Calculated properties

1. amorphous In-Ga-Zn oxide (In:Ga:Zn = 1:1:2), O atom (bonded to 1 In and 2 Zn; 3.44 Å from the defect) at interstitial H (charge -1; as a hydroxyl; nearest metals Ga at 2.3 Å, Ga at 2.4 Å, In at 2.8 Å, In at 2.8 Å and Zn at 2.9 Å): r2SCAN (remark: not checked against measurements; a learned potential made the glass; it may ionize in a larger cell; metals trap two of the electrons, and in HSE06 such forms are almost never as stable as charge +1; includes a lasting rearrangement of the glass; without the cell's charged background, about 0.2 eV higher per unit of positive charge; with the core hole its sign may differ) initial-state O 1s binding energy relative to the average for oxygen in the defect-free film -0.53 eV, initial-state ΔBE(O 1s) vs. the same atom without the defect 0.01 eV
2. amorphous In-Ga oxide (In:Ga = 1:5), O atom (neighbours Ga at 1.90 Å (which has 4 O), Ga at 1.91 Å (4 O), In at 2.12 Å (5 O); 2.14 Å from the defect) at an O vacancy holding one H (charge +1; as H on metal; the missing O was bonded to 1 In and 2 Ga; nearest metals Ga at 1.7 Å, Ga at 1.8 Å, In at 2.6 Å, Ga at 3.3 Å and In at 3.7 Å): r2SCAN (remark: not checked against measurements; a learned potential made the glass; without the cell's charged background, about 0.2 eV higher per unit of positive charge; with the core hole its sign may differ) initial-state O 1s binding energy relative to the average for oxygen in the defect-free film 0.42 eV, initial-state ΔBE(O 1s) vs. the same atom without the defect 0.65 eV
3. amorphous indium gallium zinc oxide with an atomic ratio of In:Ga:Zn = 3:2:1, O atom (bonded to 2 In and 1 Ga; 3.09 Å from the defect) at an O vacancy holding two H (charge +2; as one H on metal and a hydroxyl; the missing O was bonded to 2 In and 1 Ga; nearest metals In at 2.0 Å, In at 2.1 Å, Ga at 2.8 Å, Ga at 3.0 Å and Ga at 3.4 Å): r2SCAN (remark: not checked against measurements; a learned potential made the glass; without the cell's charged background, about 0.2 eV higher per unit of positive charge; with the core hole its sign may differ) initial-state O 1s binding energy relative to the average for oxygen in the defect-free film -0.08 eV, initial-state ΔBE(O 1s) vs. the same atom without the defect 0.07 eV
4. amorphous indium gallium zinc oxide with an atomic ratio of In:Ga:Zn = 4:1:1, O atom (bonded to 4 In; to 3 In without the defect; 3.81 Å from the defect) at an O vacancy (charge 0; the missing O was bonded to 4 In; nearest metals In at 2.0 Å, In at 2.1 Å, In at 2.5 Å, In at 2.7 Å and Ga at 3.4 Å): r2SCAN (remark: not checked against measurements; a learned potential made the glass; with the core hole its sign may differ) initial-state O 1s binding energy relative to the average for oxygen in the defect-free film -0.03 eV, initial-state ΔBE(O 1s) vs. the same atom without the defect 0.27 eV
5. amorphous Ga-Zn-O with Ga:Zn = 2:1, O atom (bonded to 3 Ga; 1.65 Å from the defect) at interstitial H (charge -1; as a hydroxyl; nearest metals Ga at 2.2 Å, Ga at 2.2 Å, Zn at 2.4 Å, Ga at 2.9 Å and Ga at 3.1 Å): r2SCAN (remark: not checked against measurements; a learned potential made the glass; metals trap two of the electrons; without the cell's charged background, about 0.2 eV higher per unit of positive charge; with the core hole its sign may differ) initial-state O 1s binding energy relative to the average for oxygen in the defect-free film 0.21 eV, initial-state ΔBE(O 1s) vs. the same atom without the defect -0.20 eV
6. amorphous In-Ga-Zn oxide (In:Ga:Zn = 1:3:6), O atom (bonded to 1 Ga and 3 Zn; 3.66 Å from the defect) at an O vacancy (charge +2; the missing O was bonded to 1 Ga and 3 Zn; nearest metals Zn at 2.2 Å, Ga at 2.3 Å, Zn at 2.5 Å, Zn at 2.6 Å and Ga at 3.1 Å): r2SCAN (remark: not checked against measurements; a learned potential made the glass; includes a lasting rearrangement of the glass; without the cell's charged background, about 0.2 eV higher per unit of positive charge; with the core hole its sign may differ) initial-state O 1s binding energy relative to the average for oxygen in the defect-free film 0.80 eV, initial-state ΔBE(O 1s) vs. the same atom without the defect 0.14 eV
7. amorphous Ga-Zn-O with Ga:Zn = 5:1, O atom (bonded to 3 Ga; 3.60 Å from the defect) at an O vacancy (charge 0; the missing O was bonded to 3 Ga and 1 Zn; nearest metals Ga at 1.6 Å, Ga at 1.8 Å, Ga at 2.1 Å, Zn at 2.7 Å and Ga at 3.5 Å): r2SCAN (remark: not checked against measurements; a learned potential made the glass; with the core hole its sign may differ) initial-state O 1s binding energy relative to the average for oxygen in the defect-free film -0.05 eV, initial-state ΔBE(O 1s) vs. the same atom without the defect 0.05 eV
8. amorphous indium gallium zinc oxide with an atomic ratio of In:Ga:Zn = 1:4:1, O atom (bonded to 1 In and 2 Ga; 3.48 Å from the defect) at interstitial H (charge +1; as a hydroxyl; nearest metals Ga at 2.4 Å, In at 2.7 Å, Ga at 3.0 Å, Zn at 3.1 Å and Ga at 3.4 Å): r2SCAN (remark: not checked against measurements; a learned potential made the glass; without the cell's charged background, about 0.2 eV higher per unit of positive charge; with the core hole its sign may differ) initial-state O 1s binding energy relative to the average for oxygen in the defect-free film 0.35 eV, initial-state ΔBE(O 1s) vs. the same atom without the defect 0.22 eV